With PET-OMat-S (machine-learned potential), we obtain for the (110) face of lanthanum(III) hydride in Fm-3m (thickness t = 9.7 Å) a specific surface energy of 0.79 J/m2.
With EAM (force field), we obtain for the (110) surface of Co in Fm-3m (9.8 Å film) a specific surface energy of 2.59 J/m2. As measured, Co (Fm-3m) has a mean surface energy of 1.95 J/m² (solid-vapour, near melting point).